Simulation summary

HSE06 on r2SCAN+rVV10 geometries run on w-ZnO:Mg with Mg at 33.3% of cation sites, (0001) film at -1% biaxial strain, one quasi-random Zn32Mg16O48 cell, uniform polarization reversal through the layered hexagonal structure (remark: not checked against measurements) finished: switching barrier = 294.8 meV per formula unit